Computed values

HISS gives the tetragonal Zn3BeTe4(100) surface in I-42m, tetragonal (14.9 Å film) an electron affinity of 4.25 eV.
HSE06 predicts that the orthorhombic TaLaN2O(010) surface in Pbcm, orthorhombic (11.2 Å film) has an electron affinity of 3.17 eV.
HSE06 gives the monoclinic Zn4HgS3Te2(010) surface in Cm, monoclinic (4.1 Å film) an electron affinity of 3.06 eV.
r²SCAN gives the (010) surface of InAl3As3Sb in Cm (10.4 Å film) an electron affinity of 4.25 eV.
r²SCAN gives the monoclinic CrInScF6(100) surface in C2, monoclinic (8.7 Å film) an electron affinity of 3.08 eV.
HSE03 gives the tetragonal HgLiFrSe2(100) surface in I-4m2, tetragonal (6.6 Å film) an electron affinity of 3.24 eV.
HSE06+D3(BJ) predicts that an isolated sheet of β-technetium trichloride (3 layers) (remark: doubtful) has an electron affinity of 5.62 eV.
vdW-DF3-opt2 predicts that the (100) surface of Pb4Se3Te in P21/m (10.1 Å film) (remark: doubtful: the cells may differ in a second way, such as a distortion that only some of them made, so their differences needn't come from the stated change) has an electron affinity of 3.80 eV.